r2SCAN+rVV10 run on α-GeTe (R3m, #160), Re_Ge finished: distance from the Re atom to its nearest neighbour, Te (charge -1) = 2.64 Å, displacement of the Re atom from the lattice site (charge -1) = 0.15 Å